{"formula": "HfO2(-111) (monoclinic, hydroxylated, 2.3 terminal OH nm⁻² + 2.3 bridging OH nm⁻²)", "case": "I atom (in HfI3; bonded to Hf, and to Hf of the surface; one of 2 alike) of reacted HfI4 (split into HfI3 (on Hf and O) and I (on Hf)), adsorbed at an areal density of 0.76/nm²", "xc": "HSE06 ΔSCF on r²SCAN+rVV10 geometries", "remark": "its lab check passed, but had no case like this; other products may be lower", "binding energy E_b of the iodine 3d5/2 level with respect to the vacuum level of the surface without adsorbates (calibrated to one measured line) [eV]": 624.49}
{"formula": "3C-SiC", "case": "B_C, 3C polytype, charge 0, spin 1/2, about C1 symmetry, nucleus: Si with 3 C at 1.87 to 1.88 Å and 1 B at 2.02 Å, 2.02 Å from the atom with the most spin", "xc": "hybrid DFT (HSE06)", "remark": "the isotropic part lacks core polarization", "isotropic hyperfine constant a(²⁹Si) [MHz]": -45.7, "²⁹Si anisotropic hyperfine parameter b (with A∥ = a + 2b) [MHz]": -27.0}
{"formula": "a stack of MoS2, WS2 and WS2 (bottom to top) in AbA CaC AbA stacking", "case": "sites lettered from the bottom, anions in capitals, strained to a common lattice", "xc": "DFT (LDA)", "remark": "not checked against measurements", "unit cell length a [Å]": 3.127, "electrostatic potential step Δφ across the slab (vacuum above minus below) [mV]": 45.0, "out-of-plane 2D polarization (positive upward) [pC/m]": 0.398}
{"formula": "β-Si3N4(0001) with 6.0 NH2 and 6.0 NH per nm²", "case": "etch step (*N)2ZrF2 + H2O(g) → (*N)ZrF2(OH) + *NH (H2O breaking the Zr-N back bond; once the site has reacted with 1 HF; Zr in place of the reacting Si atom; the site also has a dative bond to *NH; the site also has a dative bond to *NH2), 1.50 nm² cell", "xc": "HSE06-D3(BJ)//r²SCAN+rVV10", "remark": "r2SCAN+rVV10 missed its lab check on barriers", "activation energy from the adsorbed state [eV]": 1.38, "transition-state energy relative to the separated reactants [eV]": 0.77, "reverse barrier [eV]": 1.34}
{"formula": "the gas-phase dissociative ionization e⁻ + NbBr3 → NbBr2 + Br⁺ + 2 e⁻", "xc": "CCSD(T)//ωB97X-D3(BJ)", "remark": "not checked against measurements", "thermodynamic threshold energy at 0 K [eV]": 15.28}
{"formula": "amorphous In-Ga-O with In:Ga = 1:1", "case": "Ga atom (bonded to 4 O; 2.74 Å from the defect) at an O vacancy holding two H (charge +2; as one H on metal and a hydroxyl; the missing O was bonded to 1 In and 2 Ga; nearest metals Ga at 1.6 Å, In at 2.1 Å, Ga at 2.7 Å, Ga at 3.0 Å and In at 3.2 Å)", "xc": "DFT (r2SCAN)", "remark": "such values missed their lab check; a learned potential made the glass", "gallium-71 quadrupolar coupling C_Q [MHz]": -24.8, "EFG asymmetry parameter η": 0.73}
{"formula": "interstitial H in amorphous In-Ga-Zn oxide (In:Ga:Zn = 3:1:1)", "case": "168-atom sample no. 3", "xc": "HSE06 (relaxed in HSE06)", "remark": "a learned potential made the glass; the activation energy is too high, to judge by measurements; corrected for the glass's own relaxation", "activation energy for long-range migration out of the deepest trap site, charge +1 [eV]": 1.42}
{"formula": "gaseous AlCl(OSiMe3)", "case": "name: chloro(trimethylsiloxo)aluminium", "xc": "ωB97M-V//ωB97X-D3(BJ)", "cation energy change on optimisation from the neutral molecule's geometry (cation isomerises) [eV]": -1.69, "negative-ion energy change on relaxing from the neutral's geometry [eV]": -0.56}
{"formula": "reaction Rh(acac)(cod)(g) + 11 HCOOH(g) → Rh(s) + 24 CO(g) + 41/2 H2(g)", "case": "acac: acetylacetonate, cod: 1,5-cyclooctadiene", "xc": "optB88-vdW//rev-vdW-DF2", "remark": "this method missed its lab check, putting depositions too far uphill", "reaction energy without zero-point or thermal corrections [eV]": 28.86, "Gibbs free energy of reaction at 200 °C and 1 bar partial pressure of each gas [eV]": 1.72, "Gibbs free energy of reaction at 300 °C and 1 bar partial pressure of each gas [eV]": -2.82, "Gibbs free energy of reaction at 400 °C and 1 bar partial pressure of each gas [eV]": -7.38}
{"formula": "amorphous hydrogenated silicon nitride (SiN:H) with 20 atomic percent hydrogen (simulation cell Si44N62H26)", "case": "reaction Si-H + H2S → Si-SH + H2 of one molecule with one Si-H bond, at one 1.48 Å bond picked as typical, with the attacked Si bonded to 1 H and 3 N, and the leaving H to 1 Si, with the molecule beside it, before it reacts", "xc": "r²SCAN+rVV10", "remark": "the glass is a bond-switching model", "d(Si–H) between the attacked and leaving atoms [Å]": 1.47, "internuclear distance r between the attacked silicon and the sulfur of the attacking molecule [Å]": 2.64, "separation between the incoming molecule's S and the transferred H [Å]": 1.34, "leaving-H to transferred-H distance [Å]": 2.36}
{"formula": "Bi single atom on defective free-standing 1H-MoS2 monolayer with a seven-atom vacancy (1 Mo + its 6 S neighbours)", "xc": "rev-vdW-DF2 on r²SCAN+rVV10 geometries", "remark": "the same calculation in r2SCAN+rVV10 missed its lab check; the empty opening is metastable", "binding energy at the most stable site, relative to the free atom (positive = bound) [eV]": 6.70, "energy of the most strongly bound site measured from the adatom state on the pristine sheet [eV]": -6.30}
{"formula": "Si-H cleavage reaction between the OH⁻ anion and SiGe in aqueous media (cluster model: SiH2(GeH3)-H)", "case": "1 M etchant, 3 more waters treated explicitly, associative channel", "xc": "ωB97M-V/SMD//B3LYP-D4", "remark": "this method missed its lab check; in ωB97M-V/SMD it lies below a neighboring minimum, so is no barrier from that side", "ΔG‡ for H transfer via TS3 measured from the separated reactants at 25 °C [kJ mol⁻¹]": 52.8}